DFT results

With DFT (r2SCAN), we obtain for Li4Hf2Se5S in Pm (remark: doubtful: it includes the strain energy of another functional's geometry) a ΔHf of -1.56 eV atom⁻¹.
With PBEsol+D3(BJ), we obtain for CuCd2InS4 in Cm a ΔHf of -0.64 eV atom⁻¹.
Calculations on Ba₂Pt₄GeSb₃ in P4̄m2 with DFT (r2SCAN) yield a ΔHf of -0.88 eV atom⁻¹.
With DFT (LDA), we obtain for CsLiZnF₆ in P3̄1c (remark: doubtful: it includes the strain energy of another functional's geometry) a ΔHf of -2.22 eV atom⁻¹.
With hybrid DFT (HSE06), we obtain for Y₅Cu₄Al in P4/mmm a ΔHf of -0.30 eV atom⁻¹.
With DFT (LDA), we obtain for CrPtGa in P3m1 (remark: doubtful: it includes the strain energy of another functional's geometry) a ΔHf of 0.00 eV atom⁻¹.
Calculations on GdScSi in I4/mmm with rMS-RPBEl (remark: doubtful: it includes the strain energy of another functional's geometry) yield a ΔHf of -0.65 eV atom⁻¹.
With DFT (PBEsol), we obtain for Cd₄Sb₂Se in I4/mmm a ΔHf of 0.18 eV atom⁻¹.
Calculations on Ag4HgGe2O7 in Cc with DFT (PBEsol) yield a ΔHf of -0.78 eV atom⁻¹.
Calculations on AgZn₅ in P4/mmm with SOGGA yield a ΔHf of 0.00 eV atom⁻¹.
With r2SCAN+rVV10, we obtain for Ti₃MoCo₂Si₃ in Amm2 (remark: doubtful: it includes the strain energy of another functional's geometry) a ΔHf of -0.72 eV atom⁻¹.
With PET-OMat-S (machine-learned potential), we obtain for Zr2HgGa in P4/mmm a ΔHf of -0.37 eV atom⁻¹.
With PET-OMat-S (machine-learned potential), we obtain for TaMo₃Pt₂Co₂ in Fmm2 a ΔHf of -0.20 eV atom⁻¹.
Calculations on Al₄NP₂Sb in Amm2 with hybrid DFT (HSE06) (remark: doubtful: it includes the strain energy of another functional's geometry) yield a ΔHf of -0.43 eV atom⁻¹.
With DFT (PBEsol), we obtain for ScCoBC in Pmm2 a ΔHf of -0.35 eV atom⁻¹.
With DFT (PBEsol), we obtain for B₈N₂AsP₃Sb₂ in C2 a ΔHf of -0.11 eV atom⁻¹.
With DFT (PBEsol), we obtain for Co₃Sn₂AgIn₂ in R3m a ΔHf of 0.14 eV atom⁻¹.
Calculations on Ni₃AuO in Pm3̄m with SOGGA yield a ΔHf of -0.21 eV atom⁻¹.
Calculations on B₂Al₅As₄Sb₃ in R3m with DFT (r2SCAN) yield a ΔHf of -0.11 eV atom⁻¹.
With DFT (PBEsol), we obtain for BeCuSn₂As₄ in I4̄ a ΔHf of -0.05 eV atom⁻¹.
Calculations on In₃S₄ in Cmmm with DFT (r2SCAN) yield a ΔHf of -0.71 eV atom⁻¹.
With DFT (r2SCAN), we obtain for Cd₂OSe in P4/nmm a ΔHf of -0.89 eV atom⁻¹.
With DFT (LDA), we obtain for TiMnCo₄ in F4̄3m (remark: doubtful: it includes the strain energy of another functional's geometry) a ΔHf of -0.08 eV atom⁻¹.
Calculations on Zr2MnRh in Cmmm with MACE-MPA-0 (machine-learned potential) yield a ΔHf of -0.47 eV atom⁻¹.
With WC, we obtain for Ti₄MoRh₃ in P4/mmm (remark: doubtful: it includes the strain energy of another functional's geometry) a ΔHf of -0.66 eV atom⁻¹.
Calculations on PuSbTe in P4/nmm with PET-OMat-S (machine-learned potential) yield a ΔHf of -0.89 eV atom⁻¹.
Calculations on C₃H₃IN₂O₃ in P2₁/m with r2SCAN+D3(BJ) yield a ΔHf of -0.09 eV atom⁻¹.
Calculations on K₃TeO₄F in P4̄3m with MS2 (remark: doubtful: it includes the strain energy of another functional's geometry) yield a ΔHf of -1.74 eV atom⁻¹.
Calculations on Au₃CuIn₂ in P3m1 with hybrid DFT (HSE06) (remark: doubtful: it includes the strain energy of another functional's geometry) yield a ΔHf of -0.01 eV atom⁻¹.
With PBEsol+D3(BJ), we obtain for AgTePSe in R3m (remark: doubtful: it includes the strain energy of another functional's geometry) a ΔHf of 0.23 eV atom⁻¹.
Calculations on CaBi₂O₄ in Fd3̄m with MACE-MPA-0+D3(BJ) (machine-learned potential) yield a ΔHf of -1.88 eV atom⁻¹.
Calculations on Al₈NAs₄Sb₃ in R3m with DFT (r2SCAN) yield a ΔHf of -0.35 eV atom⁻¹.